DFT results

According to MACE-MPA-0 (machine-learned potential), ordered Mg$_{0.25}$Cd$_{0.75}$Se$_{0.25}$S$_{0.75}$ [R3m] has a bulk modulus of 49 GPa.